DFT results

Calculations on the O atom (of those within 4 Å) whose 1s level changes most at an O vacancy (charge +2) in a-In–Ga–Zn–O with cation ratio In:Ga:Zn = 1:2:1 with r2SCAN with a full core hole (remark: such values missed their lab check; a learned potential made the glass; some sites aren't minima in HSE06; some sites include a lasting rearrangement of the glass) yield an O K-edge XAS onset energy averaged over the 3 sites coordinated by 3 Ga (at a cross section of 0.25 Mb, broadened by 1 eV, aligned to the experimental ZnO peak) of 532.38 eV, an average O K-edge NEXAFS onset energy (3 sites each bonded to 2 In and 1 Ga, 0.25 Mb cross-section criterion, 1 eV broadening, aligned using the experimental ZnO peak) of 531.56 eV, an average O K-edge NEXAFS onset energy (3 sites each bonded to 1 In and 2 Ga, 0.25 Mb cross-section criterion, 1 eV broadening, aligned using the experimental ZnO peak) of 532.07 eV, an arithmetic mean of the oxygen K-edge onsets of the 4 sites with bonds to 1 indium, 2 gallium and 1 zinc atoms (defined at 0.25 Mb, 1 eV spectral broadening, energy axis calibrated with the measured ZnO peak) of 532.19 eV, a site-averaged O K-edge XANES centroid (34 sites, range 528–548 eV, broadening 1 eV, aligned to the experimental ZnO peak) of 538.52 eV and a min E_centroid across 34 sites for O K-edge XAS (528–548 eV, 1 eV broadening, calibrated on the measured ZnO peak) of 538.15 eV.